We ran HSE06 ΔSCF on r2SCAN geometries on the Cl_{O}-F_{O} complex in monoclinic zirconium(IV) oxide (charge 0, on the O site with 3 Zr at 2.05 to 2.16 Å, atom: Cl with 4 Zr at 2.46 to 3.13 Å, 1 F at 2.59 Å and 8 O at 2.72 to 3.06 Å, part of the defect) (remark: such values missed their lab check, which had only other elements) and found that its Cl 2p binding energy minus that of chlorine substituting for oxygen in charge state +1 is -0.43 eV.
We ran PBEsol ΔSCF on r2SCAN geometries on the Cl_{O}-F_{O} complex in α-aluminum(III) oxide (charge -2, atom: Cl with 4 Al at 2.19 to 2.48 Å, 1 F at 2.34 Å and 5 O at 2.69 to 2.71 Å, part of the defect) (remark: such values missed their lab check, which had only other elements) and found that its Cl 2p binding energy minus that of chlorine substituting for oxygen in charge state +1 is -2.13 eV.